- Zr6FeSi2 (space group P31m), neutral Fe_Si center, vs. pure elements, 27 atoms/cell: DFT-PBEsol energy of formation 2.43 eV
- Ba2Ag4SbAs3 (space group P-4m2), neutral V_Ba center, vs. pure elements, 30 atoms/cell: r2SCAN+D3(BJ)-ATM (remark: doubtful: it includes the strain energy of another functional's geometry) energy of formation 4.70 eV
- MgLa7 (space group Fm-3m), neutral Mg_La center (next to 12 La), supercell of 32 atoms, under magnesium-rich conditions: DFT-HSE06 (remark: doubtful: it includes the strain energy of another functional's geometry) energy of formation -0.14 eV
- InGa2Al5N8 (space group Pmm2), neutral Al vacancy (site 4 of 4), 32-atom cell, from the pure elements: DFT-r2SCAN energy of formation 7.69 eV
- Mg3Cd2Zn3O8 (space group P3m1), neutral V_Mg center (site 1 of 3), vs. pure elements, 48 atoms/cell: DFT-PBEsol energy of formation 8.09 eV
- NbV2Ga2 (space group P4/mbm), neutral Va_Ga center, vs. pure elements, 30 atoms/cell: DFT-r2SCAN energy of formation 3.21 eV
- LaRh6Se8 (space group R-3), neutral Se_Rh center, vs. pure elements, 30 atoms/cell: r2SCAN+SOC (remark: doubtful: it includes the strain energy of another functional's geometry) energy of formation 1.64 eV
- CdSn2S3 (space group Imm2), neutral S vacancy (4-fold site), 30-atom cell, from the pure elements: DFT (LDA) (remark: doubtful: it includes the strain energy of another functional's geometry) energy of formation 2.33 eV
- HfRhSn (space group P-62c), neutral V_Sn center, vs. pure elements, 36 atoms/cell: PET-OMat-S (machine-learned potential) energy of formation 2.47 eV
- Tl3In2I5 (space group C2/m), neutral I interstitial, 30-atom cell, from the pure elements: SOGGA (remark: doubtful: it includes the strain energy of another functional's geometry) energy of formation -0.02 eV
- Au6Ag2Ge (space group Cmmm), neutral Ag_Au center (next to 2 Ag, 7 Au and 2 Ge), vs. pure elements, 27 atoms/cell: optB88-vdW (remark: doubtful: it includes the strain energy of another functional's geometry) energy of formation -0.05 eV
- Ga4Al4N5As3 (space group Cm), neutral V_Ga center (next to 2 N), vs. pure elements, 32 atoms/cell: DFT-HSE06 (remark: doubtful: it includes the strain energy of another functional's geometry) energy of formation 1.21 eV
- CsPS3 (space group Immm), neutral V_S center (5-fold site), vs. pure elements, 40 atoms/cell: DFT-PBEsol energy of formation 0.89 eV
- SrAuZn2Ga (space group I4mm), neutral Au_Zn center, vs. pure elements, 25 atoms/cell: DFT-PBEsol energy of formation -0.28 eV
- GeSi4C2 (space group Cm), neutral V_Si center (site 1 of 8), vs. pure elements, 42 atoms/cell: SevenNet-l3i5 (machine-learned potential) (remark: doubtful: it relaxed to a cell whose proportions differ from the given one's by over 8%) energy of formation -0.05 eV
- ZrSn2O6 (space group P-31m), neutral V_O center, vs. pure elements, 27 atoms/cell: DFT-r2SCAN energy of formation 4.39 eV